ωB97X-D3(BJ) predicts that the transition state for conversion of Ir(CH3O)F5 and CH3OH into Ir(CH3O)2F4 and HF by homogeneous vapor-phase protonolysis (quartet path, step 2 of 2) has a Ir-F distance (bond that the reaction breaks) of 2.64 Å, a Ir-F Mayer bond order (bond that the reaction breaks) of 0.14, a H-O distance (bond that the reaction breaks) of 1.80 Å, a H-O Mayer bond order (bond that the reaction breaks) of 0.04, a Ir-O distance (bond that the reaction forms) of 2.74 Å and a Ir-O Mayer bond order (bond that the reaction forms) of 0.09.